## orthorhombic HfPtSi (hafnium platinum silicide) [#62], nickel atom occupying a platinum lattice site (Ni_{Pt}), 1 of 8 replaced
BLYP results
remark: doubtful: it includes the strain energy of another functional's geometry
substitution energy: 0.55 eV

## monoclinic Hf4ZrTiN4 (hafnium zirconium titanium nitride) [#6]
LAK results
remark: doubtful: it includes the strain energy of another functional's geometry
formation energy: -1.52 eV/atom

## trigonal Mg2CdO3 (magnesium cadmium oxide) [#164], (10-10) slab, slab thickness = 8.1 Å
PBE+D3 results
remark: doubtful: it includes the strain energy of another functional's geometry
surface energy: 2.52 J/m2

## tetragonal Zr5Te4 (zirconium telluride) [#87], (110) slab, slab thickness = 22.8 Å
PBEsol results
surface energy: 0.59 J/m2

## Ti3CN2 [P-3m1], neutral C-on-N antisite, 24-atom cell, from the pure elements
PBE results
formation energy: 1.53 eV

## LiLaBi2 [P4/nmm], (100) surface, 6.8 Å film
PBEsol results
remark: doubtful
density of states within about 0.2 eV of the Fermi level: 0.149 states/eV per atom

## B1 RbH
PBEsol results
highest zone-centre vibration of the computed cell: 579.4 cm⁻¹

## rhombohedral SnGe (tin germanide) [#166], (0001) slab, film thickness: 14.1 Å, termination: H
PBE+D3(BJ) results
electron affinity: 4.48 eV

## hexagonal KHgAs (potassium mercury arsenide) [#194], tin atom occupying an arsenic lattice site (Sn_{As}), Sn doping level: 25%
LDA results
computed gap between filled and empty levels: 0.000 eV

## monoclinic Cd3HgZnTe5 (cadmium mercury zinc telluride) [#8], (010) slab, slab thickness = 9.1 Å
PBEsol results
ionization potential: 5.18 eV

## Ir4Ni4Ge3Si5 [Pm]
PBE results
remark: doubtful: it includes the strain energy of another functional's geometry
formation energy: -0.48 eV/atom

## rutile VO2, (100) slab, slab thickness = 11.3 Å
PBE results
work function: 5.73 eV
measured: VO2 (P21/c): work function 4.81 eV

## trigonal VSSe [#156], two-dimensional (2D) nanosheet, 2L
RPBE results
density of states within about 0.2 eV of the Fermi level: 0.765 states/eV per atom

## hexagonal CaCdGeP2 [#186], (11-20) slab, slab thickness = 4.0 Å
PBE results
electron affinity: 3.79 eV

## SiO2 [I-4m2], neutral O vacancy (site 3 of 3), 30-atom cell, O-rich
SevenNet-0+D3(BJ) (machine-learned potential) results
formation energy: 5.87 eV

## L12 PtCu3, (111) slab, slab thickness = 8.6 Å
PBE results
surface energy: 1.37 J/m2

## Si5C7 [Cm]
PBEsol results
volume: 10.4 Å³/atom

## triclinic GeSi2 [#1], aluminum atom occupying a germanium lattice site (Al_{Ge}) (next to 1 Ge and 3 Si), 1 of 8 replaced
r2SCAN results
computed widest gap near the Fermi level: 0.378 eV
computed gap between filled and empty levels: 0.000 eV

## trigonal Au-Ag-In compound Au3AgIn [#156]
PBE results
remark: without LO-TO splitting
highest zone-center phonon: 142 cm-1

## 2H-GaAs, silicon atom occupying a gallium lattice site (Si_{Ga}), 1 of 18 replaced
PBEsol results
lattice constant a: 4.016 Å
lattice constant c: 6.597 Å
mean distance from the doped site to its 4 nearest neighbours: 2.403 Å
change in volume per atom: 0.101 %

## Cd2HgSeTe2 [P3m1], (11-20) surface, 9.0 Å film
LDA results
electron affinity: 4.45 eV

## rhombohedral InGa3Sb4 (indium gallium antimonide) [#160], tin atom occupying a gallium lattice site (Sn_{Ga}) (site 2 of 3), 1 of 12 replaced
r2SCAN results
remark: doubtful
substitution energy: 0.82 eV

## tetragonal Ni-Cu-Al compound NiCuAl2 [#123]
PBE results
volume: 12.7 Å³/atom

## tetragonal In2AlAs3 (indium aluminum arsenide) [#119]
HSE06@PBE results
computed widest gap near the Fermi level: 0.683 eV
computed gap between filled and empty levels: 0.683 eV

## monoclinic TaWSe4 (tantalum tungsten selenide) [#12], two-dimensional (2D) nanosheet, 2L
PBE+D3(BJ) results
density of states within about 0.2 eV of the Fermi level: 0.552 states/eV per atom

## 2H epsilon-GaSe, two-dimensional (2D) nanosheet, 3L
PBE+D3(BJ) results
cleavage energy: 0.30 J/m2

## alpha-TiCl3 [#148], two-dimensional (2D) nanosheet, 2L
LDA results
work function: 5.32 eV

## In6Ga2Se5S3, sheet
PBE results
mean distance to the nearest neighbour: 2.543 Å
height between the outermost atoms: 5.405 Å
lattice constant a: 3.937 Å
lattice constant b: 13.67 Å
mean distance from In to its 4 nearest neighbours: 2.652 Å
mean distance from Ga to its 4 nearest neighbours: 2.529 Å

## CdInAlO4 [R3m]
PBE+D3 results
computed smallest direct gap: 1.037 eV

## CsCaCl3 [Cmmm], neutral Li interstitial, under -1.5% of biaxial strain in the (110) plane (on the ordered crystal's own axes), 30-atom cell, from the pure elements
PET-OMat-S (machine-learned potential) results
formation energy: 0.21 eV

## monoclinic ScInO3 (scandium indium oxide) [#12], (100) slab, slab thickness = 11.5 Å
PBEsol results
electron affinity: 4.36 eV

## trigonal GaAl2Sb3 (gallium aluminum antimonide) [#156], neutral antimony vacancy (V_{Sb}) (next to 3 Al and 1 Ga), cell size N_atoms = 24
PBE results
mean outward shift of the defect site's first shell of neighbours: -0.138 Å
largest shift of a host atom: 0.832 Å